Ir₄Al₅Ge [Cmmm]
functional: PET-OMAD-S (machine-learned potential)
remark: without LO-TO splitting
highest phonon wavenumber at q = 0 (without LO–TO splitting): 400 cm⁻¹